First-principles data

Crystal & Space group & Functional & Result \\
\hline
CeRb$_2$Cl$_4$F$_2$ & #12 & r2SCAN+rVV10 & minimum Ce–F interatomic distance 2.09 Å; minimum Ce–Cl interatomic distance 2.66 Å; minimum Rb–F interatomic distance 2.82 Å \\
Ir$_2$Ni$_6$Mn & #2 & r2SCAN & elastic constant C$_{11}$ 385 GPa; elastic constant C$_{12}$ 143 GPa; elastic constant C$_{13}$ 123 GPa; elastic constant C$_{22}$ 387 GPa; elastic constant C$_{23}$ 152 GPa; elastic constant C$_{33}$ 366 GPa \\